DFT results

Crystal & Symmetry & System & Theory & Remark & Result \\
\hline
gaseous MoH2⁻ & - & sextet, anion of: molybdenum dihydride & PBE0-D3(BJ)//ωB97X-D3(BJ) & the quartet is spin-contaminated, so the true gap may differ much & electronic energy gap (quartet minus sextet) 0.61 eV \\
SiO2(101) (α-cristobalite, single SiOH: 4.9 nm⁻²) & - & O atom (in a molecule with no bond to the surface; bonded to H and C; donating an H bond to O) of intact adsorbed EtCOOH, coverage 0.61 per nm² & HSE06 ΔSCF on r²SCAN+rVV10 geometries & its lab check passed, but had no case like this & O 1s core-electron binding energy (CEBE) from the adsorbate-free substrate's vacuum level on a scale anchored to one measured line 539.35 eV; XPS chemical shift of O 1s from the substrate component 1.40 eV \\
loss of H⁺ from gas-phase SiH2(SH)⁺ leaving neutral SiH(SH) & - & - & ωB97M-V//ωB97X-D3(BJ) & not checked against measurements & dissociation energy at 0 K 8.41 eV \\
amorphous carbon-doped silicon oxide (SiCOH) with a methyl/Si molar ratio of unity (represented by Si22C22O33H66) & - & reaction Si-CH3 + HCl → Si-Cl + CH4 of one molecule with one Si-CH3 bond, at the bond with the lowest transition state found & r²SCAN on r²SCAN+rVV10 geometries & barely checked against measurements; the glass is a bond-switching model; probably about 0.2 eV too low, to judge by coupled cluster on molecules & E_act with respect to the molecule's most favorable state next to the bond 1.52 eV \\
SiHCl3 on a (2×1)-O overlayer at threefold hollows on W(110), θ_O = 1/2 ML & - & coverage 0.88 per nm², intact & r²SCAN+rVV10 & at best metastable, as a reacted form is lower in r2SCAN+rVV10 & distortion energy of the surface on adsorption 0.00 eV; distortion energy of the adsorbate, E_dist,ads 0.01 eV; interaction term of the adsorption energy, with adsorbate and surface in their deformed geometries -0.52 eV; E_ads,nl (nonlocal dispersion part of the adsorption energy) -0.37 eV; ZPE change on adsorption 0.01 eV; top harmonic vibrational wavenumber of the adsorbate 2324 1/cm \\
gaseous SiCl2(PMe3) & - & name: dichloro(trimethylphosphine)silicon & ωB97X-D3(BJ) & - & centre-to-ligand Si–Cl distance 2.157 angstrom; silicon–phosphorus distance 2.331 angstrom; bond angle ∠(Cl–Si–Cl) 101 deg; chlorine–silicon–phosphorus angle 89 deg \\
a-In-Zn-O (cation ratio In:Zn = 5:1) & - & O atom (bonded to 4 In at 2.13 to 2.25 Å), defect-free, quenched sample 1 & r²SCAN with semicore states & such values missed their lab check; a learned potential made the glass & oxygen-17 quadrupolar coupling C_Q -1.34 MHz \\
a-In–Ga–Zn–O with cation ratio In:Ga:Zn = 1:1:4 & - & O atom (bonded to 1 In and 3 Zn; 3.74 Å from the defect) at interstitial H (charge -1; as H on metal; nearest metals Zn at 1.7 Å, Zn at 1.8 Å, Zn at 2.2 Å, Zn at 2.7 Å and Zn at 2.9 Å) & LAK on r²SCAN geometries & such values missed their lab check; a learned potential made the glass; usually not the lowest form at this charge; the sign means little, as η is near 1 & oxygen-17 quadrupolar coupling C_Q 1.82 MHz \\
Cu_Ta in a-Ta40W35Si25 & - & mean over sites & r2SCAN & not checked against measurements; a learned potential made the glass; only 1 site gave a value; sites were chosen for an easy hop of the host's atom & binding energy of the solute–V_Ta pair at neighbouring sites (positive = bound) 0.01 eV; E_m into a neighbouring V_Ta 0.43 eV; vacancy-hop activation energy relative to Ta self-diffusion (migration barrier difference minus binding energy) -0.04 eV \\
dissociative electron attachment to gas-phase HfCl(OH)3 yielding Cl⁻ and Hf(OH)3 & - & - & r²SCAN-D4//ωB97X-D3(BJ) & not checked against measurements & thermodynamic threshold (T = 0 K) 1.79 eV \\
bilayer of a-HfO2 on top of a-SiO2 & - & Hf atom (bonded to 1 H at 1.80 Å and 5 O at 2.05 to 2.31 Å; bonded to the added H; 1.0 Å into the amorphous HfO2 from the interface) at interstitial H (charge -1; 0.5 Å into the amorphous SiO2 from the interface) in a stack & HSE06 ΔSCF & atoms' shifts narrowly missed their lab check; one small model of the interface; includes a wider rearrangement of the stack; the frozen core made Hf's shifts 21% too large in test molecules & Hf 4f chemical shift relative to the same atom in the absence of the defect -0.46 eV \\
a-In–Ga–Zn–O with cation ratio In:Ga:Zn = 1:3:6 & - & O atom (bonded to 1 Ga and 2 Zn; 2.01 Å from the defect) at interstitial H (charge -1; as a hydroxyl; nearest metals Zn at 2.5 Å, Zn at 2.6 Å, Zn at 2.7 Å, Ga at 2.8 Å and Ga at 2.8 Å) & r2SCAN & not checked against measurements; a learned potential made the glass; metals trap two of the electrons, and in HSE06 such forms are almost never as stable as charge +1; without the cell's charged background, about 0.2 eV higher per unit of positive charge; with the core hole its sign may differ & initial-state O 1s core-level binding energy shift relative to the O average in the defect-free film 0.18 eV; initial-state ΔBE(O 1s) vs. the same atom without the defect 0.21 eV \\
wurtzite GaN with Zn on 8.33% of the cation sites and Ti on 8.33% of the cation sites & - & (0001) film at -2% biaxial strain, one quasi-random Ga40Zn4Ti4N48 cell, single domain & r²SCAN+rVV10 & not checked against measurements & e33 piezoelectric coefficient 0.60 C/m²; e31 piezoelectric coefficient -0.62 C/m²; e15 piezoelectric coefficient -0.36 C/m²; piezoelectric stress constant e31,f of a clamped thin film -0.80 C/m² \\
in-plane diffusion of N in the Σ = 7 (321)[-111] symmetric tilt grain boundary of Rh (fcc) & - & - & PBEsol & the same calculation in r2SCAN missed its lab check & [-111] diffusion activation energy, migration plus any defect formation 0.73 eV; [1-45] diffusion activation energy, migration plus any defect formation 0.85 eV; activation energy in the easiest direction minus the bulk value -0.66 eV; E_a,gb(min) − E_a,bulk + ΔE_seg -1.58 eV \\
tetragonal (P42/nmc) phase of ZrO2 doped with Y on 6.25% of cation sites, with 1.56% of the O sites vacant for charge compensation & - & clamped to the polar phase's (111) plane at -1% biaxial strain, in its own lowest orientation, one quasi-random Zr30Y2O63 cell & r2SCAN & not checked against measurements & pseudocubic lattice parameter, shortest axis 5.093 angstrom; intermediate-length cell edge in the pseudocubic setting 5.103 angstrom; pseudocubic long-axis length 5.211 angstrom \\
bixbyite In2O3 & Ia-3 & Er on In's site, C2-symmetric In site, neutral, 1e20 defects/cm³ & PBEsol (partly with r²SCAN force constants) + T-matrix and Boltzmann transport & the same calculation in r2SCAN missed its lab check & average phonon-defect scattering rate at 0.5 THz due to the mass difference only 0.0036 ns⁻¹; average phonon-defect scattering rate at 1 THz due to the mass difference only 0.063 ns⁻¹; average phonon-defect scattering rate at 1.5 THz due to the mass difference only 0.39 ns⁻¹; average phonon-defect scattering rate at 2 THz due to the mass difference only 1.7 ns⁻¹; average phonon-defect scattering rate at 3 THz due to the mass difference only 13 ns⁻¹; average phonon-defect scattering rate at 4 THz due to the mass difference only 17 ns⁻¹ \\
a-In–Ga–Zn–O with cation ratio In:Ga:Zn = 3:1:1 & - & O atom (bonded to 2 In, 1 Ga and 1 Zn; 3.31 Å from the defect) at interstitial H (charge -1; as a hydroxyl; nearest metals Zn at 2.3 Å, Zn at 2.5 Å, In at 2.5 Å, In at 2.8 Å and Ga at 3.0 Å) & r2SCAN & not checked against measurements; a learned potential made the glass; metals trap two of the electrons, and in HSE06 such forms are almost never as stable as charge +1; includes a lasting rearrangement of the glass; without the cell's charged background, about 0.2 eV higher per unit of positive charge; with the core hole its sign may differ & initial-state O 1s core-level binding energy shift relative to the O average in the defect-free film 0.27 eV; initial-state ΔBE(O 1s) vs. the same atom without the defect 0.09 eV \\
second intermediate in the aqueous cleavage of the Si-N bond of Si(NHSiH3)(OSiH3)(OH)-NHSiH3 (a cluster model of silicon oxynitride) by HF & - & 3 further explicit waters, etchant at 1 mol/L, associative path; at this point: adduct & ωB97M-V/SMD//B3LYP-D4 & - & WBI of the Si–N bond to the leaving group 0.40; net atomic charge of the silicon centre from intrinsic atomic orbitals 1.84 e; leaving-nitrogen IAO charge -0.94 e; Si-F Wiberg bond order (new bond) 0.49 \\
Cl at the Σ11 (113)[1-10] symmetric tilt grain boundary in fcc Ir & - & one solute atom per 0.86 nm² & r2SCAN & only its sign was checked against measurements & Δ(2γ_int) per solute atom in the Rice-Wang model, solute at its most stable site on either fracture surface (negative = embrittling) -5.74 eV; areal change in separation energy caused by the solute, for the most favorable site on either fracture surface -1.07 J m⁻² \\
non-crystalline Si3N4 with 4.3 surface NH2 and 4.3 surface NH per square nanometer & - & RuO4 adsorbed on a full inhibitor layer of butanoic acid (bound by nPrCOOH + NH2* → C4H7O2* + NH3; 4.3 per nm²), less one molecule per cell,, 1.16 nm² cell & HSE06-D3(BJ)//r²SCAN+rVV10 & not checked against measurements; its electronic state is in doubt; one patch of a glass that a learned potential made; the slab has a lower form & molecular adsorption energy (negative if bound) -0.38 eV \\
parallel-aligned WSe2 bilayer undergoing in-plane interlayer translation from AbA BcB to AbA CaC registry & - & under a vertical pressure of 0.5 GPa, sites lettered from the bottom, anions in capitals & LDA & not checked against measurements & lattice constant (fixed at the monolayer value) 3.252 angstrom; change in the electrostatic potential offset (upper vacuum plateau minus lower) 150.5 mV; switchable 2D polarization (half the absolute change in out-of-plane dipole moment per unit area) 0.666 pC/m; sliding activation barrier E_a 22.56 meV per unit cell; interlayer slip barrier per unit interface area 2.462 meV Å⁻²; theoretical shear strength for interlayer slip 668 MPa \\
OSiO* → SiO* + O* step on the Si-terminated PtSi(011) slab (axes b < a < c) & - & - & rev-vdW-DF2 & - & O–Si distance in the transition state, breaking bond 2.25 angstrom; TS imaginary mode frequency with a frozen slab (absolute value) 91 1/cm; q_Bader(ads) at the TS -1.63 e; ZPE(TS) − ZPE(reactant state) -0.05 eV \\
gas-phase DEA reaction BOI + e⁻ → BO⁻ + I & - & - & CCSD(T)//ωB97X-D3(BJ) & not checked against measurements & thermodynamic threshold (T = 0 K) 0.99 eV \\
bilayer of α-In2Se3-type Ga2S3 (fourfold side down) on α-In2Se3-type Ga2S3 (fourfold side up) in AcBbA CbBaC stacking & - & sites lettered from the bottom, anions in capitals & LDA & not checked against measurements & energy relative to AcBbA BaAcB stacking -0.08 meV per unit cell; interlayer separation measured between the facing planes of atoms 2.998 angstrom; rigid-layer shear (C) mode frequency 16.7 1/cm; rigid-layer LBM frequency 26.9 1/cm \\
an interstitial O2 molecule in amorphous In-Zn oxide (In:Zn = 1:1) & - & at a site beside a void where it rests at charge 0 as a triplet O2 molecule, with O bonded to In at 2.60 Å, and O bonded to Zn at 2.29 Å, Zn at 2.40 Å, Fermi level at the conduction band minimum, against O2 gas & DD-PBE0 & a learned potential made the glass; not checked against measurements, and a related check on crystals missed; without dispersion; one site in one model & defect formation energy, q = 0 1.93 eV; defect formation energy, q = -2 0.43 eV \\
SnIrHf & P-62m & r2SCAN structure & r²SCAN + Boltzmann transport with a constant mean free path & this method missed its lab check; so anisotropic that a polycrystal's value can lie far from the mean; numerically unsure, as it hardly conducts in one direction & single-band carrier concentration at 295 K from the absolute value of the mean R_H 0.148 ×10²² cm⁻³ \\
clean Cu(111) & - & bis(ethylcyclopentadienyl)ruthenium adsorbed on a full inhibitor layer of butanethiol (bound by BuSH → C4H9S* + ½ H2; 6.1 per nm²), 1.48 nm² cell, gas at 10 Pa & transition-state theory on optB88-vdW//r²SCAN+rVV10 & not checked against measurements; with estimated vibrations & log10 θ_eq of the intact molecule at 250 °C, neglecting reactions -8.9 \\
InF3 + CH3 → InF2 + CH3F (abstraction, gas phase) & - & - & ωB97X-D3(BJ) & - & entropy change of the reaction at 298 K and 1 bar 9.3 J/(mol K); change in zero-point energy on reaction 19.6 kJ mol⁻¹ \\
3C-SiC (F-43m) with As on 3.7% of the Si sites (1.8×10²¹ cm⁻³) & - & periodic array of neutral dopants, at the undoped r2SCAN lattice & r2SCAN & not checked against measurements & SOC correction to E_F − E_C in a rigid-band model of the pristine host at equal electron density 0.000 eV \\
a-In-Ga-O (cation ratio In:Ga = 3:1) & - & O atom (neighbours Ga at 1.87 Å (which has 5 O), Ga at 1.88 Å (5 O), In at 2.35 Å (6 O)), defect-free, quenched sample 1, 1 eV broadening, energy scale calibrated to ZnO's measured peak & r²SCAN with half a core hole & such values missed their lab check; a learned potential made the glass & O K-edge absorption onset at a cross section of 0.25 Mb 532.08 eV; intensity-weighted mean energy of the O K-edge absorption (528–548 eV) 539.16 eV; location of the 1st of 4 maxima in the O K-edge absorption cross-section 534.8 eV; O K-edge XAS peak position (peak 2 of 4) 537.8 eV; energy of the 3rd of 4 peaks in the O K-edge XAS spectrum 541.0 eV; position of the 4th of 4 absorption peaks at the O K edge 544.9 eV \\
polar dissociation of an isolated SnF2Br molecule to SnF2⁺ and Br⁻ by electron impact & - & - & PBE0-D3(BJ)//ωB97X-D3(BJ) & not checked against measurements & thermodynamic threshold (T = 0 K) 8.88 eV \\
Si–N bond-breaking reaction between HF2⁻ and a cluster mimicking silicon nitride (Si(NH2)(OH)2-NHSiH3) under aqueous conditions & - & 3 further explicit waters, etchant at 1 mol/L, associative path & ωB97M-V/C-PCM//B3LYP-D4 & this method missed its lab check; in ωB97M-V/SMD it lies below a neighboring minimum, so is no barrier from that side & Gibbs free energy of the second transition state (H transfer) relative to the separated reactants at 25 °C 35.5 kJ mol⁻¹; ΔG‡ for H transfer via TS3 measured from the separated reactants at 25 °C 32.2 kJ mol⁻¹ \\